Formula, Space group, Method, Result
RbPd5TlTe2, P4/mmm, r²SCAN, electron-phonon resistivity at 300 K 35 μΩ·cm
SrNi2Si, P63/mmc, r²SCAN, magnetic moment per atom 0.0 μB per atom
InTaOF4, C2, r2SCAN+rVV10, crystal density 5.90 g/cm^3; signed distance to the hull of all other phases (positive above) 25 meV atom⁻¹; energy of cohesion 5.46 eV atom⁻¹
MgRh2Zn, Fm-3m, r²SCAN, magnetic moment per atom 0.0 μB per atom
PdCuZn, Cmcm, r²SCAN, magnetic moment per atom 0.0 μB per atom
CsIr2As2, I4/mmm, "r2SCAN+rVV10, from the optical spectrum", plasma frequency of the conduction electrons 3.36 eV
AgHF2, P4/mmm, HSE, computed Eg^dir 3.66 eV
NaLiTe, Pnma, HSE06+D3, computed electronic band gap 3.4 eV
Cs3Nb(O2)4, I-42m, HSE, computed electronic band gap 4.7 eV
LuRh3B2, P6/mmm, r²SCAN, crystal density 10.88 g/cm^3; signed distance to the hull of all other phases (positive above) 2 meV atom⁻¹; energy of cohesion 6.27 eV atom⁻¹; electronic density of states at the Fermi level N(EF) 0.35 per eV per atom
Na3Sb2Br9, C2, r2SCAN+rVV10, magnetic moment per atom 0.0 μB per atom
LiTaO2, R3m, HSE, computed electronic band gap 2.7 eV